Crystal  System  Functional  Remark  Result
Ru substituting for W at the coincidence interface of tetragonal WSi2(110) with Si-terminated 3C-SiC(111)  most open W site, solute density 1/0.71 nm⁻², coincidence cell 4:9, twist 0.2°, ε(SiC) = -1.7%, -2.5%  DFT (r2SCAN)  not checked against measurements; an idealized interface, with no sites tried inside the SiC  energy change on moving the solute from a substitutional site in bulk WSi2 to the segregation site -1.69 eV
substitutional Al on Si sites at the (103)[010] symmetric tilt grain boundary of C11b-WSi2  areal solute density 1/1.00 nm⁻²  DFT (r2SCAN)  not checked against measurements  energy of the solute at its most stable segregation site minus that on a substitutional site in bulk WSi2 -0.35 eV